DFT results

formula, method, remark, result
2D heterostructure W0.5Mo0.5S2/MoTe2, r2SCAN+rVV10 with HSE06 band edges, this method failed a lab check: barrier for holes, hole barrier from the lower sheet into the upper 0.924 eV
AlGa3N4(010) [wurtzite (11-20)] contacted by SrAg5(0001), r2SCAN+rVV10 with HSE06 band edges, this method failed a lab check: a barrier's change between two metals on one substrate, electron barrier 1.31 eV; hole barrier 2.42 eV